{"compound": "IrPt2NiSi4", "space_group": "Pm", "method": "GGA-PBEsol", "formation energy [eV/atom]": -0.71}